First-principles data

* ZrMo3C4 (I4/mmm): DFT-r2SCAN calculated electronic band gap 0.00 eV